First-principles data

| Crystal | System | Theory | Remark | Result |
|---|---|---|---|---|
| Mg-substituted m-phase HfO₂ (P21/c) with a Mg cation fraction of 6.25% and a compensating O-vacancy fraction of 3.12% | clamped to the polar phase's (111) plane at 0% biaxial strain, in its own lowest orientation, one quasi-random Hf30Mg2O62 cell | HSE06 on r²SCAN+rVV10 geometries | not checked against measurements; the monoclinic phase is strongly distorted | calculated band gap (counting any defect levels) 5.58 eV |
| O vacancy near the amorphous HfO₂/amorphous InGaZn₄O₇ interface | 0.2 Å into the amorphous HfO2 from interface 1 | DFT-r2SCAN | one site in one model; one charge is only metastable; the defect moves or rebonds away from this site; a lower structure may be missing; the same calculation in HSE06 missed its lab check | +2/0 CTL referenced to the VBM of amorphous InGaZn₄O₇ 3.62 eV |
| (001)-oriented SrTiO₃/BaZrO₃ perovskite superlattice | 3 and 1 cation planes in turn, stress-free | DFT-PBEsol | not checked against measurements | excess energy over a mechanical mixture of 0.75 perovskite SrTiO₃ and 0.25 perovskite BaZrO₃ 96.3 meV per formula unit |
| amorphous In-Ga-Zn-O (In:Ga:Zn = 5:1:6) | O atom (bonded to 2 In and 2 Zn; 2.78 Å from the defect) at an O vacancy (charge 0; the missing O was bonded to 4 In; nearest metals In at 1.5 Å, In at 2.1 Å, In at 2.2 Å, In at 2.6 Å and Zn at 3.7 Å) | HSE06 on r²SCAN geometries | such values missed their lab check; a learned potential made the glass | ¹⁷O quadrupolar coupling constant C_Q 2.24 MHz |